{"formula": "ordered WAl₀.₅In₀.₅O₄", "sg": "Cm, no. 8", "xc": "PET-OMat-S (machine-learned potential)", "remark": "doubtful", "transverse speed of sound in a polycrystal [km/s]": 3.515, "elastic Debye temperature [K]": 516.7}
{"formula": "ordered Sr₀.₅Ca₁.₅ScAg₄Ge₃", "sg": "Fmm2, no. 42", "xc": "hybrid DFT (HSE06)", "remark": "doubtful: it includes the strain energy of another functional's geometry", "energy of formation [eV per atom]": -0.31}
{"formula": "CuAgScY", "sg": "F4̄3m, no. 216", "case": "(110) face, 7.2 Å film", "xc": "DFT (LDA)", "theoretical band gap [eV]": 0.00}
{"formula": "AgCuTl2Cl6", "sg": "I4/mmm", "xc": "DFT (r2SCAN)", "density of states within about 0.2 eV of the Fermi level [states/eV per atom]": 0.188}
{"formula": "CuBa₂N₂", "sg": "I4/mmm, no. 139", "case": "point defect Rb_Ba, 1 in 10", "xc": "DFT-PBEsol", "substitution energy [eV]": 2.24}
{"formula": "Mn2HfWO8", "sg": "Cmmm", "case": "(010) surface, 7.0 Å film", "xc": "r²SCAN+rVV10", "remark": "not the ground state", "net moment [μB per atom]": 0.67}
{"formula": "BeCs₄AsP", "sg": "R3m, no. 160", "xc": "DFT-PBEsol", "static permittivity": 9.5}
{"formula": "Ag5Cu2", "sg": "C2/m", "case": "neutral Ag interstitial, 35-atom cell", "xc": "hybrid DFT (HSE06)", "density of states within about 0.4 eV of the Fermi level [states/eV per atom]": 0.235}
{"formula": "TaMg₂N₃", "sg": "Cmc2₁, no. 36", "case": "(100) face, 5.1 Å film", "xc": "hybrid DFT (HSE06)", "theoretical smallest direct gap [eV]": 3.596}
{"formula": "GaIn₆PAs₆", "sg": "Cm, no. 8", "case": "point defect Si_As (site 2 of 6), 1 in 18", "xc": "DFT (LDA)", "remark": "doubtful: it includes the strain energy of another functional's geometry", "substitution energy [eV]": 1.44}
{"formula": "InZn₂Ba₄", "sg": "R3̄m, no. 166", "case": "(101̄1) face, 14.6 Å film", "xc": "DFT (r2SCAN)", "work function [eV]": 2.28}
{"formula": "SrN", "sg": "C2/m, no. 12", "case": "(001) face, 6.6 Å film", "xc": "SevenNet-0 (machine-learned potential)", "surface energy [J/m²]": 0.32}
{"formula": "C40 CrSi₂", "sg": "P6₂22, no. 180", "case": "point defect Ir_Si, 1 in 18", "xc": "hybrid DFT (HSE06)", "remark": "doubtful: it includes the strain energy of another functional's geometry", "substitution energy [eV]": 2.42}
{"formula": "IrRh2CoAl4", "sg": "R-3m", "case": "(10-10) surface, 3.6 Å film", "xc": "PBEsol+DMFT", "largest lasting moment of a d shell in the paramagnet [μB]": 1.609, "largest instantaneous moment of a d shell [μB]": 1.850, "mass enhancement of the quasiparticles": 3.156}
{"formula": "ordered Mg₀.₅Cd₀.₅Se", "sg": "P3m1, no. 156", "case": "point defect As_Se (site 5 of 6), 1 in 24", "xc": "DFT (r2SCAN)", "remark": "doubtful: the moment doesn't fit the electron count, so bands are partly filled on this k-mesh", "net spin moment of the cell [μB]": 0.850, "largest spin moment on one atom [μB]": 0.381}
{"formula": "Co2AuCu3Sn6", "sg": "P312", "case": "(11-20) surface, 10.6 Å film", "xc": "DFT (r2SCAN)", "surface energy [J/m²]": 1.04}
{"formula": "ZnZr₂Mg₂", "case": "(001)-oriented film, about 10 Å thick (on the ordered crystal's own axes), with In for the outermost Mg", "xc": "HISS+SOC", "density of states within about 0.2 eV of the Fermi level [states/eV per atom]": 0.813}
{"formula": "NbGe₂", "sg": "P3₂12, no. 153", "case": "point defect Mo_Nb, 1 in 9", "xc": "DFT-PBEsol", "density of states within about 0.4 eV of the Fermi level [states/eV per atom]": 0.360}
{"formula": "ordered In₀.₄Al₀.₆Sb", "sg": "Imm2, no. 44", "xc": "hybrid DFT (HSE06)", "lattice constant a [Å]": 4.466, "lattice constant b [Å]": 22.34, "lattice constant c [Å]": 6.308, "density [g/cm³]": 4.850, "mean distance to the nearest neighbour [Å]": 2.697, "shortest distance between two atoms [Å]": 2.663}
{"formula": "AuAg4In", "sg": "Cmmm", "xc": "r²SCAN+D3(BJ)+SOC", "remark": "doubtful: it includes the strain energy of another functional's geometry", "energy of formation [eV per atom]": -0.08}
{"formula": "palmierite-type Nb₂Ba₃O₈", "sg": "R3̄m, no. 166", "case": "point defect Au_Nb, 1 in 4", "xc": "r²SCAN+rVV10", "theoretical widest gap near the Fermi level [eV]": 2.677, "theoretical gap between filled and empty levels [eV]": 0.000}
{"formula": "GaCsCl₃", "sg": "P1̄, no. 2", "case": "(010) face, 19.9 Å film", "xc": "r²SCAN-L", "theoretical band gap [eV]": 4.09}
{"formula": "ordered BaMnRhAs₁.₅P₀.₅", "sg": "C2, no. 5", "xc": "DFT-PBEsol", "theoretical band gap [eV]": 0.00}
{"formula": "stannite-type ZnCu₂GeTe₄", "case": "point defect Ti_Zn, 1 in 4", "xc": "hybrid DFT (HSE06)", "theoretical gap between filled and empty levels [eV]": 0.000, "net spin moment of the cell [μB]": 0.000, "largest spin moment on one atom [μB]": 0.002}
{"formula": "Ta4WC2N3", "sg": "Cm", "case": "neutral Ta vacancy (next to 4 C and 2 N), 30-atom cell, from the pure elements", "xc": "DFT (r2SCAN)", "defect formation energy [eV]": 5.34}
{"formula": "CoFe₂B₂", "sg": "P4/mbm, no. 127", "case": "(101) face, 6.3 Å film", "xc": "BEEF-vdW", "remark": "doubtful: it includes the strain energy of another functional's geometry", "surface energy [J/m²]": 2.92}
{"formula": "AlCuV₂", "sg": "P4/mmm, no. 123", "case": "point defect Al_V⁰, 32-atom cell", "xc": "DFT-PBEsol", "density of states within about 0.4 eV of the Fermi level [states/eV per atom]": 0.751}
{"formula": "CaCu5-type Ni₅La", "case": "point defect Zn_Ni (6-fold site), 6.67% Zn", "xc": "DFT-PBEsol", "remark": "doubtful: the average over energy may be far from the value at the Fermi level itself, and can even change the other way", "density of states within about 0.4 eV of the Fermi level [states/eV per atom]": 1.065}
{"formula": "Rh₄MgGe₆", "sg": "I4̄2m, no. 121", "case": "(001) face, 9.0 Å film", "xc": "DFT-PBEsol", "surface energy [J/m²]": 1.45}
{"formula": "Al2CO", "sg": "R-3m", "case": "Ge substituting for Al (next to 6 C), 1 in 16", "xc": "DFT (r2SCAN)", "remark": "doubtful", "substitution energy [eV]": 4.23}
{"formula": "ZnPd₂CoSc₄", "sg": "R3̄m, no. 166", "case": "(101̄0) face, 4.0 Å film", "xc": "DFT (r2SCAN)", "work function [eV]": 3.09}
{"formula": "Pt₃RhLa₂Si₄", "sg": "C222, no. 21", "case": "point defect Ca_La, 1 in 6", "xc": "DFT-PBEsol", "density of states within about 0.4 eV of the Fermi level [states/eV per atom]": 0.501}